Simulation summary

dried non-crystalline SiO$_2$ featuring exposed, strained Si sites and free OH groups at an areal density of 1.4 nm⁻², reaction Mo(CO)6 → MoC6O6* (in which the surface's Si-O bond parts), 1.45 nm² of surface per supercell | r2SCAN+rVV10 (remark: one patch of a glass that a learned potential made; the slab has a lower form) | length of the new O-Si bond in the product 1.67 Å | length of the new C-O bond in the product 1.34 Å